With MACE-MPA-0 (machine-learned potential), we obtain for Co6Al7Ga (Pm, monoclinic) an excess enthalpy over a mechanical mixture of R-3m Co3Ga4 and R-3m Co3Al4 of -4.164 meV atom⁻¹.

With PET-OMat-S (machine-learned potential), we obtain for Cu2TeSe3 (Cc, monoclinic) a compression modulus of 36 GPa.

Calculations on Mg2Zn2Se3Te(010) surface (Cm, monoclinic) (10.4-Å-thick slab) with HSE06 hybrid DFT yield a VBM depth below vacuum of 6.36 eV.

Calculations on Sr substituting for Ca in CaRuZn (C2/m) (1 in 12) with HSE06 hybrid DFT (remark: doubtful: the cell isn't fully relaxed) yield a density of electronic states g(E) within roughly 0.4 eV on either side of the Fermi level of 0.442 states/eV per atom.

Calculations on Ga2AlBAs4 (Cm, monoclinic) with PET-OMat-S (machine-learned potential) yield a frequency of the lowest Γ-point optical mode (negative values denote imaginary frequencies) of 68.74 cm^-1.

Calculations on the (110) surface of Ba4Sr3Ca2 (C2/m) (12.5 Å film) with r2SCAN+SOC (remark: doubtful) yield a density of electronic states g(E) within roughly 0.2 eV on either side of the Fermi level of 1.364 states/eV per atom.

Calculations on CoCu6Al(11-20) surface (R-3m, rhombohedral) (8.0-Å-thick slab) with HSE06 hybrid DFT yield an E_vac − EF of 4.72 eV.

With r2SCAN meta-GGA, we obtain for ZrTiCoPd(110) surface (P4mm, tetragonal) (8.3-Å-thick slab) a γ_surf of 1.70 J/m².

Calculations on Ge5S2Se2Te(11-20) surface (R3m, rhombohedral) (3.9-Å-thick slab) with HSE06 hybrid DFT yield a mean nearest-neighbor separation of 2.499 Å, a z_max − z_min of the slab's atomic positions of 2.133 Å and a shortest interatomic distance of 2.368 Å.

Calculations on a substitutional sodium impurity at the calcium site in Ca2Mg3Ir (P6_3/mmc, hexagonal) (substituted fraction x = 1/12) with HSE06 hybrid DFT yield a ΔE_sub of 0.58 eV.

Calculations on a (11-20) film of YCuP (about 8 Å thick (on the ordered crystal's own axes)) with HISS yield an E_vac − EF of 3.87 eV.

With HSE06 hybrid DFT, we obtain for the (100) surface of La5NiTe2 (Pbam) (8.1 Å film) (remark: doubtful: it includes the strain energy of another functional's geometry) a γ_surf of 0.62 J/m².